Computed values

w-AlN, C(i), overall spin moment 2 μB when the defect charge is 0, 1 μB when it is -1, metastable arrangement when it is 0 / HISS (remark: the spin is unsure; such values missed their lab check) / Eem for electron capture at q = 0 (vertical, if radiative) 1.24 eV / vertical optical ionization energy, electron to the conduction band, initial charge state -1 3.68 eV / classical (Franck-Condon) emission energy for radiative hole capture at charge -1 2.94 eV / E_abs for hole photoemission to the valence band from q = 0 (vertical) 5.38 eV
H-terminated 4H-SiC(0001) (one H per surface Si atom), reaction Si-H* + MoO2Cl2 → Si-(MoO2Cl2·H)*, in-plane cell area 0.98 nm² / r²SCAN+rVV10 (remark: on the hexagonally stacked one of this polytype's two terraces) / Bader charge on the reacting Si atom in the transition state 2.86 e / Bader charge on the reacting H atom in the transition state -0.56 e / Bader charge on the reacting Mo atom in the transition state 2.43 e / Bader charge on the reacting O atom in the transition state -1.03 e
N on O's site in amorphous InGaZnO4 of low density (4.75 g/cm³), at an O site originally bonded to Ga at 1.82 Å, In at 2.07 Å, In at 2.17 Å / HSE06 (remark: a learned potential made the glass; not checked against measurements, and a related check on crystals missed; the RPA puts such levels lower in energy; one site in one model) / charge-state transition level (+/-) under the CBM 1.04 eV
S on P's site in free-standing monolayer phosphorene / HSE06 (remark: a charge is only barely stable) / thermodynamically stable charge state with the Fermi level at mid-gap 0.00 e / most positive thermodynamically stable charge 1 e / lowest thermodynamically stable charge state -1 e
amorphous SiO2 surface with 4.1 OH nm⁻², etch step (*O)SiF3 + HCl(g) → *OH + SiClF3(g) (HCl breaking the last Si-O back bond; once the site has reacted with 1 HF), bonded neighbors of one Si in the initial state: F (1.56 Å), F (1.57 Å), F (1.57 Å), O (1.59 Å), lateral cell area 1.45 nm² / r²SCAN+rVV10 (remark: not checked against measurements; one patch of a glass that a learned potential made; one site of one small amorphous model; the surface is metastable, as it has a lower form) / E_ads of the reactant prior to reaction (more negative = stronger binding) -0.36 eV / ΔE (separated reactants → separated products) 0.45 eV / energy of the separated products relative to the separated reactants, at the most favourable site found 0.40 eV / reaction energy from the separated reactants to the adsorbed products, before desorption 0.04 eV / energy to desorb the gaseous product 0.41 eV
Y5S7 (C2/m), crystal structure from r²SCAN, cell edges b, c, a in order of increasing length / HSE06 / ρλ product (constant mean free path, from the direction-averaged conductivity) 64.2 ×10⁻¹⁶ Ω m²
(2×1)-reconstructed Ge(100) carrying one H on every dimer atom, etch step (*Ge)2(*GeH)GeH + H2O(g) → (*Ge)(*GeH)GeH(OH) + *GeH (H2O breaking the Ge-Ge back bond), 1.28 nm² slab cell / r²SCAN+rVV10 / equilibrium length of the newly formed Ge-O bond in the optimized product structure 1.79 angstrom / equilibrium length of the newly formed Ge-H bond in the optimized product structure 1.54 angstrom
fluorite CaF2, Si(F) / r²SCAN with HSE06 band edges (remark: an unsure finite-size correction; the host's gap may be too narrow) / charge-state transition level (5+/3+) referenced to the VBM 4.22 eV / charge-state transition level (5+/3+) under the CBM 5.22 eV / charge-state transition level (3+/2+) referenced to the VBM 5.13 eV / charge-state transition level (3+/2+) under the CBM 4.31 eV